Computed values

Crystal; Symmetry; Case; Method; Remark; E_surf [J/m2]
WAl4; I4/m; (110) surface, 9.3 Å film; BLYP; doubtful: it includes the strain energy of another functional's geometry; 1.0
V2RuCoGe2; Pmn21; (100) surface, 7.6 Å film; DFT-LDA; doubtful: it includes the strain energy of another functional's geometry; 2.2